DFT results

Task: estimate the rev-vdW-DF2//r2SCAN+rVV10 result for the reaction Ru(tmm)(CO)3 → Ru(tmm)(CO)2* + CO* (Ru(tmm)(CO)3 = tricarbonyl(trimethylenemethane)ruthenium) at a full inhibitor layer of pyrrole (bound by pyrrole → C4H4N* + ½ H2; 3.9 per nm²) on bare TiN(100) (1.78 nm² cell) (remark: not checked against measurements; from a constrained structure, not a true saddle; its electronic state is in doubt; the inhibitors move aside, over an unknown barrier).
Answer: activation barrier (from the adsorbed state) 2.02 eV

Task: estimate the HSE06 ΔSCF on r2SCAN+rVV10 geometries result for a Cl atom (bonded to 3 La of the surface) of the adsorbed product of the step HfCl4 → HfCl3* + Cl* on clean h-La2O3(0001) surface (0.83 nm⁻² coverage) (remark: its lab check passed, but had no case like this; the product may have lower forms; a little less sure, as it converged slowly).
Answer: core-level Cl 2p3/2 binding energy (from the vacuum level of the adsorbate-free surface, calibrated to one measured line) 202.47 eV

Q: What does rev-vdW-DF2 give for CCCCC adsorbed on Al/Sc-terminated Al3Sc(111)?
A: The shortest bond from adsorbate C to surface Al is 2.08 Å, the shortest bond from adsorbate C to surface Sc is 2.27 Å and the longest C-C bond length within the adsorbate is 1.37 Å.

Task: estimate the r2SCAN+rVV10 result for the reaction O-H* + HfCl4 → O-HfCl3* + HCl at a full inhibitor layer of butylphosphonic acid (bound by BuPO3H2 + OH* → PC4H10O3* + H2O; 4.7 per nm²), less one molecule per cell, on amorphous Ta2O5 with 4.7×10¹⁴ OH/cm² (slab cell with a surface area of 1.27 nm²) (remark: an unconfirmed saddle; one patch of a glass that a learned potential made; the reference layer relaxed to a lower form; the slab has a lower form).
Answer: Bader charge of the reacting O atom at the transition state -1.32 e, Bader charge of the reacting H atom at the transition state 0.43 e, Bader charge of the reacting Hf atom at the transition state 2.54 e and Bader charge of the reacting Cl atom at the transition state -0.44 e

Task: estimate the LC-ωPBE-D3(BJ)/SMD//B3LYP-D4 result for the aqueous cleavage of the Ga-N bond of [Ga(OH)3-NH2]⁻ (a cluster model of GaN in an alkali) by H2O2 (keeping its O-O bond) (3 extra explicit H2O, [etchant] = 1 M, incoming ligand coordinates to the metal first) (remark: this method missed its lab check; includes the metal's uptake of water; the metal may hold too few waters).
Answer: Gibbs energy of the reactant complex relative to the separated reactants (25 °C) -35.7 kJ/mol, Gibbs energy of the first transition state relative to the separated reactants (Ga-O forms, 25 °C) -6.4 kJ/mol, Gibbs energy of the intermediate relative to the separated reactants (with the bond whole and a new group other than water on the metal, 25 °C) -34.8 kJ/mol, Gibbs energy of the second transition state relative to the separated reactants (Ga-N breaks, 25 °C) -18.7 kJ/mol and Gibbs energy of the product complex relative to the separated reactants (25 °C) -38.9 kJ/mol

Q: What does ωB97M(2)//PBE0-D3(BJ) give for the gas-phase reaction GeCl4 + H2O → GeCl3(OH) + HCl (remark: not checked against measurements; the barrier from the reactants' complex may be much higher)?
A: The activation enthalpy at 298 K (one step, from separated reactants) is 96.4 kJ/mol.

Task: estimate the r2SCAN result for an O atom (bonded to 3 Ga and 1 Zn; 3.10 Å from the defect) at interstitial H (charge -1; as H on metal; nearest metals Zn at 1.6 Å, Ga at 1.8 Å, Ga at 2.7 Å, Ga at 3.4 Å and Ga at 3.4 Å) in amorphous In-Ga-Zn oxide (In:Ga:Zn = 1:4:1) (remark: not checked against measurements; a learned potential made the glass; usually not the lowest form at this charge; without the cell's charged background, about 0.2 eV higher per unit of positive charge; with the core hole its sign may differ).
Answer: initial-state O 1s binding-energy shift (relative to its element's mean in the defect-free film) 0.09 eV and initial-state O 1s binding-energy shift (relative to the same atom without the defect) -0.16 eV

Q: What does HSE06 give for the point defect Co_i in hexagonal gallium(III) nitride (charge +2, spin 3/2, about C3v symmetry, nucleus: Ga with 4 N at 1.93 to 2.00 Å, 4.04 Å from the atom with the most spin, mean of 3 alike) (remark: the isotropic part lacks core polarization)?
A: The isotropic ⁶⁹Ga hyperfine coupling a is 5.18 MHz and the axial ⁶⁹Ga hyperfine coupling b (A∥ = a + 2b) is 0.95 MHz.

Q: What does r2SCAN+rVV10 give for a (001)-oriented SrRuO3/P4mm-PbTiO3/SrRuO3 heterostructure with RuO2-terminated electrodes under short-circuit boundary conditions (9 cation planes thick, ending in PbO, cubic perovskite SrRuO3 strained to fit the film, abrupt single-domain model, planes counted from the interface that the polarization points away from) (remark: not checked against measurements)?
A: The density of states at the Fermi level in cation plane 7 is 0.0026 per eV per cation, the density of states at the Fermi level in cation plane 8 is 0.015 per eV per cation and the density of states at the Fermi level in cation plane 9 is 0.074 per eV per cation.

Task: estimate the ωB97X-D3(BJ) result for gaseous W(CO)3⁺ (doublet, cation of: tricarbonyltungsten).
Answer: shortest W-C distance (center to ligand) 1.959 Å, longest W-C distance (center to ligand) 1.981 Å, smallest C-W-C angle 82 degrees and largest C-W-C angle 94 degrees

Q: What does r2SCAN give for wurtzite Al0.67Sc0.33N with Gd on 12.5% of the cation sites (stress-free, one quasi-random Al26Sc16Gd6N48 cell, single domain) (remark: the same calculation in r2SCAN+rVV10 missed its lab check)?
A: The piezoelectric constant d33 is 26.0 pm/V, the piezoelectric constant d31 is -10.0 pm/V, the piezoelectric constant d15 is -2.7 pm/V and the piezoelectric constant d33,f of a clamped film (along c) is 13.04 pm/V.

Q: What does DD-r2SCAN give for the point defect V_In in zinc-blende indium(III) phosphide (space group F-43m) (net spin moment: 2 μB for charge -1, 1 μB for charge -2) (remark: the same atoms are lower as another defect; the spin is unsure; such values missed their lab check)?
A: The effective phonon energy (charge -1, along the -1/-2 configuration coordinate) is 11 meV, the relaxation energy (charge -2, from the geometry of charge -1) is 0.37 eV, the Huang Rhys factor (charge -2, from the geometry of charge -1) is 28 and the effective phonon energy (charge -2, along the -1/-2 configuration coordinate) is 13 meV.